DFT results

Q: What does DFT (r2SCAN) give for the Co-substituted Σ5 (310)[001] STGB (Al site) of CsCl-type RuAl (1.18 solute atoms/nm²) (remark: not checked against measurements)?
A: The segregation energy at the most favorable site relative to the corresponding bulk RuAl site, negative if segregating is -0.24 eV.